First-principles data

Crystal & Symmetry & Functional & Remark & net magnetic moment μ [μ_B/atom] \\
\hline
Rb16Hg7MnF32 & P4/mmm & r2SCAN0 & the magnetic order is undecided & 0.09 \\
DyMn6Ge6 & P6/mmm & DFT-r2SCAN & 4f moments left out & 0.00 \\